{"compound": "Al on Ta's site in a stack of amorphous Al2O3 between TaN(001) electrodes with 4.8 more O per nm²", "system": "in the electrode's outer plane at interface 1, at a site bonded to 5 N + 1 O, 8.0×10¹³ per cm²", "method": "r²SCAN", "remark": "one site in one model", "length of the Al atom's shortest bond, to O [Å]": 1.76, "Bader charge of the Al atom [e]": 2.52}